Calculated properties

Within r2SCAN+SOC, Pd substituting for Au in LiAuP2 in Cc (1 in 10) (remark: doubtful: it includes the strain energy of another functional's geometry) is found to have a ΔE_sub of 0.4 eV.

Within PET-OMat-S+D3(BJ) (machine-learned potential), Bi2CN17 in P1 (well-separated dopants) is found to have a pair interaction energy E_int (negative values indicate attraction) of 0.077 eV.

Within HSE06, a (10-10) film of Y4PdZn2Al (about 7 Å thick ({211} on the underlying cubic axes), with In for the outermost Al) is found to have a theoretical band gap Eg of 0.0 eV.

the YCu4 (001) surface in I4/mmm (slab thickness = 4.4 Å) was studied in PET-OMAD-S (machine-learned potential), where its surface energy γ equals 1.2 J m-2.

Within HSE06, the (001) surface of RbAgS3 in C2/c (7.0 Å film) is found to have a theoretical direct gap Eg,dir of 2.779 eV.

Within r2SCAN, As-site Te (site 1 of 2) in Sc6P2As3Sb in P-1 (1 of 9 replaced) is found to have a density of states N(E) averaged over approximately EF ± 0.4 eV of 0.148 states/eV per atom.

Neutral In on the Ga site (site 1 of 3) in In4Ga3AlAs8 in Pm (relative to the pure elements, supercell of 32 atoms) was studied in PET-OMat-S (machine-learned potential), where its energy of formation equals 0.2 eV.

Se-site Cl (next to 4 Zn) in HgZn3SSe3 in P1 (1 of 12 replaced) was studied in r2SCAN, where its length of lattice vector a equals 4.024 Å, its cell length b equals 7.055 Å, its unit-cell edge length c equals 7.143 Å and its atomic volume change ΔΩ/Ω0 equals 2.083 %.